DFT results

formula & space group & system & method & remark & result \\
\hline
Cr8Ta & I4/mmm & - & LDA & - & near-Fermi-level density of states (DOS, window half-width ≈ 0.2 eV) 0.641 states/eV per atom \\
Hg4Cd2Se3Te3 & P3m1 & - & r2SCAN & - & V/N 32.4 Å³/atom \\
AlNiIrMn & Pmmm & - & r2SCAN & doubtful: it relaxed to a cell whose proportions differ from the given one's by over 8% & bulk modulus B 198 GPa \\
VMg2O3 & Immm & uniaxially strained by +2% along [010] & PBEsol & - & effective mass of electrons 0.38 m_e \\